DFT results

Si DB with Si_2O backbonding near the HfO2/Si(001) interface, 0.4 Å into the Si from interface 1, the upper (001) face of Si against HfO2, total charge 0, reaction: Si• + H2O → Si-OH + H
functional: HSE06 hybrid DFT
remark: one path at one site in one model; the released atom ends up bonded, not free; an end point may not be fully relaxed; more than one step, with one saddle converged; the path dips below its start; not checked against measurements
ETS − EIS: 0.60 eV

H adatom on the Mo(110) surface with an initial C areal density of 9.1 nm⁻², 1.75 nm² cell
functional: r²SCAN+rVV10//rev-vdW-DF2
remark: the same calculation in rev-vdW-DF2 missed its lab check on clean surfaces; the surface itself rearranges; the layer rearranges into a lower form than its reference; may include a further rebuilding of the surface; the clean surface's cell may differ in width
E_ads − E_ads(clean surface), positive if weaker: -0.60 eV

one V atom on free-standing graphene with a trivacancy
functional: RPBE on r²SCAN+rVV10 geometries
remark: the same calculation in r2SCAN+rVV10 missed its lab check
maximum binding energy over all sites, relative to the free atom (positive = bound): 6.68 eV
relative energy of the deepest site (zero: adatom on pristine sheet): -6.03 eV

surface reaction H2O_ad → OH_ad + H_ad on Si-terminated MoSi2(112) (tetragonal phase) in the presence of 12.1 coadsorbed O per nm², 1.24 nm² cell
functional: harmonic transition-state theory on rev-vdW-DF2
remark: this method missed its lab check on clean surfaces' barriers; the layer has a lower arrangement that the search missed; the surface itself rearranges; may include a further rebuilding of the surface; any barrier to entering the layer is left out
log10 of the reactive sticking probability at 300 °C, assuming no blocking by the layer: 0.0

gas-phase reaction SePh2 → SePh + Ph
functional: a collision-limit estimate on CCSD(T)//PBE0-D3(BJ)
remark: not checked against measurements
log10 k∞ (s⁻¹), upper bound, 200 °C: -14.8
log10 k∞ (s⁻¹), upper bound, 300 °C: -8.9
log10 k∞ (s⁻¹), upper bound, 400 °C: -4.7

a-Al2O3 (7.2 OH/nm²), inhibitor layer of hexafluoroacetylacetone (enol) (bound by Hhfac + OH* → C5HO2F6* + H2O), 1.11 nm² cell
functional: ωB97M-V//r²SCAN+rVV10
remark: r2SCAN+rVV10 missed its lab check on layers' densities and losses; one patch of a glass that a learned potential made; the slab has a lower form
differential reaction energy per molecule between coverages of 0 and 0.9 nm⁻²: -0.99 eV
differential reaction energy per molecule between coverages of 0.9 and 1.8 nm⁻²: -1.00 eV
differential reaction energy per molecule between coverages of 1.8 and 2.7 nm⁻²: 0.03 eV
differential reaction energy per molecule between coverages of 2.7 and 3.6 nm⁻²: 1.06 eV

single Cu adatom on Cu(100) with a 3:1 Cu:Al mixed surface layer
functional: transition-state theory on r²SCAN+rVV10
remark: not checked against measurements; the added element's arrangement is assumed
surface-diffusion hop rate per path, lowest-barrier direction, 25 °C: 340 s⁻¹
surface-diffusion hop rate per path, lowest-barrier direction, 100 °C: 36000 s⁻¹
surface-diffusion hop rate per path, lowest-barrier direction, 250 °C: 7.1e+06 s⁻¹
surface-diffusion hop rate per path, lowest-barrier direction, 400 °C: 1.3e+08 s⁻¹

w-AlN:Sc with Sc at 41.7% of cation sites, (0001) film at -1% biaxial strain, one quasi-random Al28Sc20N48 cell
functional: DFT (PBEsol)
remark: not checked against measurements
ε11^S (static, ⊥ c): 10.25
ε33^S (static): 14.16

gaseous WF5(NHtBu)⁺, doublet, cation of: (tert-butylamido)pentafluorotungsten
functional: ωB97X-D3(BJ)
remark: the ion is at best metastable
maximum Hirshfeld atomic spin population for F: 0.01
Hirshfeld spin population on the tert-butylamido ligand: 0.93

the reaction Rh(C2H4)(CO)2* → Rh(CO)2* + C2H4* on Al/Rh-terminated RhAl(110)
functional: harmonic transition-state theory on RPBE//rev-vdW-DF2
log10(k1/s⁻¹), forward step, T = 200 °C: 8.5
log10(k1/s⁻¹), forward step, T = 300 °C: 9.5
log10(k1/s⁻¹), forward step, T = 400 °C: 10.2
lg(k_rev/s⁻¹) at 300 °C, site-normalised, unit coverages: 8.0

wurtzite AlN (P63mc), vacancy of N, charge 0, spin 1/2, about Cs symmetry, nucleus: N with 4 Al at 1.88 to 1.89 Å, 1.88 Å from the atom with the most spin
functional: PBEsol on HSE06 geometries
¹⁴N isotropic hyperfine coupling constant: 24.5 MHz
¹⁴N anisotropic hyperfine constant b (A∥ = a + 2b): 2.59 MHz
e²Qq/h (¹⁴N): -0.08 MHz
net spin within the atom's Voronoi cell: 0.059 electrons

clean W(110) surface, O atom (bonded to 3 W of the surface) of the adsorbed product of the step MoO2Cl2 → MoOCl2* + O*, coverage 0.88 per nm²
functional: r²SCAN on r²SCAN+rVV10 geometries
remark: the product may have lower forms
Bader atomic charge q(O) in the electronic ground state: -1.15 e
Bader charge on core-ionised O, counting the hole's positive charge: -0.78 e
extra electrons in the adsorbate's Bader volumes with the core hole relative to the ground state (overestimate of charge transfer): 0.67

(100)-oriented Si0.5Ge0.5 in the 2×1 dimer reconstruction with one chemisorbed H at every dimer atom, surface Ge atom (bonded to 3 Ge, and to Ru of the adsorbate; 1.2 Å below the adsorbate-free surface's top heavy atom) beside reacted RuO4 (split into O3Ru (on Ge and Si) and O (on Si)), coverage 0.82 per nm²
functional: r²SCAN+rVV10
remark: one random arrangement of the alloy; other products may be lower
shortest Ge–Ge bond length: 2.44 Å
maximum Ge–Ge bond length: 2.49 Å
d(Ge–Ru_ads): 2.55 Å

the transition state of the gas-phase abstraction MoO2I2 + H → MoO2I + HI, doublet path
functional: ωB97X-D3(BJ)
Nα − Nβ on the first reactant fragment: 0.96

the gas-phase reaction Ti(tBu)(OMe)3 → Ti(OMe)3 + tBu
functional: a collision-limit estimate on r²SCAN-D4//PBE0-D3(BJ)
remark: not checked against measurements
log10 k∞ (s⁻¹), upper bound, 200 °C: -0.1
log10 k∞ (s⁻¹), upper bound, 300 °C: 3.8
log10 k∞ (s⁻¹), upper bound, 400 °C: 6.5

Co substituting for Si at the coincidence interface of Si-terminated CoSi2(111) with bcc Ta(110), one antisite atom per 1.22 nm², matched at 5:8 surface cells, rotated by 24.7°, Ta strained by 0.5% and -1.5%
functional: RPBE
remark: not checked against measurements; an idealized interface, with no sites tried inside the Ta; the antisite atom relaxes over 1 Å off that site
solute binding energy at the most stable site relative to a substitutional site in bulk CoSi2, negative if bound: -1.02 eV

Mg on B's site in free-standing monolayer h-BN
functional: r²SCAN+rVV10
remark: depends on the cell's size; not checked against measurements
formation energy when neutral (from hcp Mg and α-B): 5.71 eV

α-cristobalite SiO2(101) slab bearing 4.9 single silanols (≡Si-OH) per square nanometer of surface, band of the bend of OH bonded to Si (mixed with the Si-O stretch of OH bonded to Si; motion of the slab's own bonds; the higher in wavenumber of 2 such; one mode per cell) at the reacting site after the step O-HfCl3* + H2O → O-HfCl2(OH)* + HCl (earlier: HfCl4 binds at O-H and loses Cl as HCl), 1.6 nm² cell
functional: r²SCAN+rVV10
remark: not checked against measurements; the product may have lower forms
IR intensity per cell from the dynamic dipole normal to the surface: 2.6 km/mol

clean (100) surface of MgO, C atom (bonded to 2 F, and to O and Mg of the surface) of intact adsorbed CF2, coverage 0.71 per nm²
functional: PBEsol ΔSCF on r²SCAN+rVV10 geometries
remark: not checked against measurements; at best metastable, as a reacted form is lower
C 1s XPS peak shift in binding energy, referenced to C with 2 bonded F neighbours in CF2 vapour: -5.06 eV

amorphous InGaZnO4 of low density (5.53 g/cm³), O atom (bonded to 1 In and 3 Zn; to 2 In and 2 Zn without the defect; 2.71 Å from the defect) at interstitial H (charge +1; as a hydroxyl; nearest metals Zn at 2.3 Å, Ga at 2.4 Å, Zn at 2.8 Å, Zn at 2.9 Å and Zn at 3.1 Å)
functional: LAK on r²SCAN geometries
remark: such values missed their lab check; a learned potential made the glass; the sign means little, as η is near 1
nuclear quadrupole coupling constant C_Q of ¹⁷O: 2.92 MHz

gas-phase reaction Cu(hfac)2(py) → Cu(hfac)2 + pyridine, hfac: hexafluoroacetylacetonato, py: pyridine
functional: ωB97M(2)//PBE0-D3(BJ)
remark: this method missed its lab check
BDE_298: 78.9 kJ/mol

amorphous gallium-zinc oxide (5:1 Ga:Zn), O atom (neighbours Ga at 1.76 Å (which has 3 O), Ga at 1.79 Å (4 O); 2.21 Å from the defect) at an O vacancy holding one H (charge +1; as H on metal; the missing O was bonded to 3 Ga; nearest metals Ga at 1.7 Å, Ga at 1.8 Å, Ga at 2.2 Å, Ga at 3.5 Å and Ga at 3.5 Å)
functional: r2SCAN meta-GGA
remark: not checked against measurements; a learned potential made the glass; without the cell's charged background, about 0.2 eV higher per unit of positive charge; with the core hole its sign may differ
initial-state O 1s core-level binding energy shift relative to the O average in the defect-free film: -0.50 eV
initial-state oxygen 1s core-electron binding energy minus that of the same atom without the defect: -1.10 eV

the gas-phase dissociation TeHMe → TeH + CH3
functional: PBE0-D3(BJ)//ωB97X-D3(BJ)
remark: not checked against measurements
dissociation energy at 0 K: 2.20 eV

amorphous In-Ga-Zn oxide (In:Ga:Zn = 5:1:6), O atom (bonded to 4 In; to 3 In without the defect; 2.58 Å from the defect) at an O vacancy holding one H (charge -1; as H on metal; the missing O was bonded to 2 In and 2 Zn; nearest metals Zn at 1.9 Å, In at 2.1 Å, In at 2.1 Å, Zn at 2.5 Å and In at 3.2 Å)
functional: HSE06 on r²SCAN geometries
remark: such values missed their lab check; a learned potential made the glass; it may ionize in a larger cell; metals trap two of the electrons, and in HSE06 such forms are almost never as stable as charge +1
nuclear quadrupole coupling constant C_Q of ¹⁷O: 3.19 MHz